Simulation summary

Q: What does HSE06 hybrid DFT give for the fluorine-on-oxygen substitutional defect in InGaZnO4 (amorphous, low density, 5.53 g/cm³) (host O site with Zn/In/In/Zn neighbours originally at 2.07/2.09/2.15/2.17 Å) (remark: a learned potential made the glass; not checked against measurements; one site in one model; includes a lasting rearrangement of the glass)?
A: The E_c − ε(−1/+1) is -0.55 eV.